First-principles data

With DFT (LDA), we obtain for Sb2S2Se (space group R-3m, #166) a conduction-band effective mass of 0.18 m_0.
Calculations on MgZnNa2F6 (space group Fm-3m) with vdW-DF3-opt1 yield a conduction-band effective mass of 0.52 m_0.
With DFT-r2SCAN, we obtain for ordered K0.5Na0.5MgAs (space group P4mm, #99) a conduction-band effective mass of 0.17 m_0.
With DFT-r2SCAN, we obtain for Pb2Hg2ZnS5 (space group I-4m2, #119) a conduction-band effective mass of 1.42 m_0.
With r²SCAN+D3(BJ)-ATM, we obtain for Bi2LuO4F (space group C2/m, #12) a conduction-band effective mass of 0.42 m_0.
With DFT-HSE06, we obtain for Pb4SnSTe4 (space group R3m, #160) a conduction-band effective mass of 0.14 m_0.
With DFT (LDA), we obtain for Sn3SbO4F3 (space group R3, #146) a conduction-band effective mass of 1.24 m_0.
With TASK, we obtain for Al2GaSbAs2 (space group P1, #1) a conduction-band effective mass of 0.15 m_0.
With rVV10, we obtain for Ga2SeS4 (space group C2/m, #12) a conduction-band effective mass of 0.29 m_0.
With DFT-PBEsol, we obtain for LaInSe2 (space group R-3m, #166) (remark: doubtful) a conduction-band effective mass of 0.81 m_0.
Calculations on CaZn3SeTeS2 (space group Pmm2, #25) with DFT-HSE06 yield a conduction-band effective mass of 0.22 m_0.
Calculations on MgInAlO4 (space group R3m, #160) with DFT-PBEsol yield a conduction-band effective mass of 0.30 m_0.
Calculations on sodium tetrachloroindate (NaInCl4) (space group I-4, #82) with LMBJ yield a conduction-band effective mass of 1.34 m_0.
Calculations on CsNa2As (space group Fm-3m) with DFT-r2SCAN yield a conduction-band effective mass of 0.13 m_0.
With DFT-r2SCAN, we obtain for Sr3AsBr3 (space group Pm-3m) a conduction-band effective mass of 0.41 m_0.
With DFT-PBEsol, we obtain for ordered NaInS1.5Se0.5 (space group C2, #5) a conduction-band effective mass of 0.25 m_0.
With DFT-r2SCAN, we obtain for Rb2PbZnF6 (space group Fm-3m) a conduction-band effective mass of 0.75 m_0.
Calculations on CsRbHfBr6 (space group I-4, #82) with TM (remark: doubtful) yield a conduction-band effective mass of 1.40 m_0.
Calculations on Al3P2As (space group P3m1) with rSCAN yield a conduction-band effective mass of 0.32 m_0.
Calculations on ordered SrS0.25Se0.75 (space group P4/mmm, #123) with DFT-r2SCAN (remark: doubtful) yield a conduction-band effective mass of 0.40 m_0.
With DFT-r2SCAN, we obtain for KCs2F3 (space group I4/mmm) a conduction-band effective mass of 0.67 m_0.
With DFT-PBEsol, we obtain for YGe2NbO8 (space group I-4m2, #119) a conduction-band effective mass of 1.93 m_0.
Calculations on YGa2AlN4 (space group Pm) with rMS-RPBEl yield a conduction-band effective mass of 0.18 m_0.
Calculations on CaIn2Te4 (space group Cccm) with AM05 yield a conduction-band effective mass of 0.30 m_0.